Simulation summary

[Fe(C₄H₅O₆)(H₂O)₄]+ in water, octahedral, quintet, ligand bound by 1 alcohol OH and 1 carboxyl O, protonated at alcohol O, carboxyl O and coordinated alcohol O; ligand, in any protonation state: L-tartrate by B3LYP-D4/C-PCM with no outer waters => O–H bond length for the most positively charged H 0.971 angstrom, ZPVE 528.6 kJ/mol, Fe coordination number 6
indium gallium oxide (amorphous, 3 In per 1 Ga), O atom (bonded to 3 In; 3.75 Å from the defect) at interstitial H (charge -1; as a hydroxyl; nearest metals In at 2.3 Å, In at 2.4 Å, In at 2.7 Å, In at 2.9 Å and In at 2.9 Å) by DFT (r2SCAN) (remark: such values missed their lab check; a learned potential made the glass; metals trap two of the electrons, and in HSE06 such forms are almost never as stable as charge +1) => ¹⁷O quadrupolar coupling constant C_Q 5.12 MHz, quadrupolar asymmetry parameter ηQ 0.26
monoclinic HfO₂, S–vacancy complex (S_O–V_O), charge -1, spin 1/2, on the O site with 3 Hf at a mean 2.08 Å and the O site with 3 Hf at a mean 2.08 Å, about C1 symmetry, nucleus: Hf with 6 O at 2.04 to 2.31 Å and 1 S at 2.40 Å, 4.46 Å from the atom with the most spin by r²SCAN on HSE06 geometries (remark: this charge is never the stable one) => spin-up minus spin-down electron count in the atom's Voronoi cell 0.018 electrons
adsorbed [Ir(acac)2] on the (100) surface of iridium, acac: acetylacetonate by optB88-vdW//rev-vdW-DF2 (remark: the same calculation in rev-vdW-DF2 missed its lab check) => formation energy w.r.t. Ir(s) + CH₄(g) + H₂O(g) + H₂(g) 7.98 eV